## Sc₂HfZr₃Al₆ in #5
PET-MAD-S 1.6 (machine-learned potential) results
energy relative to the Imm2 order with 33% unlike pairs: -2.181 meV/atom